Calculated properties

| crystal | symmetry | system | functional | remark | result |
|---|---|---|---|---|---|
| paraelectric barium monoaluminate | - | +1.2% biaxial strain parallel to (0001) | HSE | doubtful | hole mass (harmonic mean over directions) 2.744 m_e |
| hexabromodisilane | R-3 | - | rev-vdW-DF2 | - | hole mass (harmonic mean over directions) 1.745 m_e; shear modulus (Hill average) 5.03 GPa; Young's modulus (Hill average) 12.61 GPa; elastic constant C11 19.01 GPa; elastic constant C12 4.94 GPa |
| AgHf2N3 | P-3m1 | - | GGA-PBEsol | - | hole mass (harmonic mean over directions) 0.944 m_e |
| Hf3GeO8 | Cmmm | - | GGA-PBEsol | doubtful | hole mass (harmonic mean over directions) 0.785 m_e |